Al7GaN8 in Cm, vanadium at the Ga position, atomically ordered alloy by DFT-HSE06 → nearest-neighbor V-N distance (charge state +2) 1.81 Å, V off-site displacement, q = +2 0.02 Å, nearest-neighbor V-N distance (charge state +1) 1.86 Å, V off-site displacement, q = +1 0.05 Å, nearest-neighbor V-N distance (charge state 0) 1.95 Å, V off-site displacement, q = 0 0.06 Å